First-principles data

Within PBEsol, Cs4Mg2Cd2Sb3As in Fmm2 (remark: doubtful: the gap is so narrow that the bands may be inverted) is found to have a hole mass (harmonic mean over directions) of 0.382 m_e.
C16H12N8Se2 in P-1 was studied in r2SCAN+D3(BJ)-ATM (remark: doubtful), where its hole mass (harmonic mean over directions) equals 4.279 m_e.
Within MS-B86bl, cubic Mo₃Sb in Pm-3n (+3% isotropic strain within the (001) plane) is found to have a density of states within about 0.2 eV of the Fermi level of 0.723 states/eV per atom.
Within MACE-MPA-0+D3(BJ) (machine-learned potential), monoclinic Ca₂Ti₂SnO₈ in C2/m is found to have a volume of 13.0 Å³ per atom.
tetragonal Ti₂MnFeIr₂Al₂ in P-4m2 was studied in PBEsol, where its shear modulus (Hill average) equals 118.2 GPa, its Young's modulus (Hill average) equals 302.1 GPa, its elastic constant C11 equals 393.5 GPa, its elastic constant C12 equals 128.4 GPa, its elastic constant C13 equals 157.5 GPa and its elastic constant C33 equals 367.2 GPa.
Within WC, Pb4SnSe2Te3 in Imm2 (+4.5% biaxial strain in the (010) plane, other dimensions held) is found to have a hole mass (harmonic mean over directions) of 0.199 m_e.
tetragonal UMn₂Ge₂ in I4/mmm (+2.4% isotropic strain within the (001) plane) was studied in HISS (remark: doubtful), where its energy relative to the unstrained cell equals 8.915 meV/atom and its mean in-plane stress, positive in tension equals 3.115 GPa.
orthorhombic ZrTiAs₂Se₂ in Imm2 was studied in r2SCAN, where its volume equals 19.4 Å³ per atom.
Within PET-OMat-S (machine-learned potential), tetragonal TaRh in P4/nmm is found to have a bulk modulus of 206 GPa.
Within HSE06, B19 WIr is found to have a bulk modulus of 375 GPa.
tetragonal IrCoAl₂ in P4/mmm was studied in HSEsol, where its calculated band gap equals 0.00 eV.
Within PET-OMat-S (machine-learned potential), YCd2Ga2 in I4/mmm is found to have an energy of formation of -0.19 eV per atom.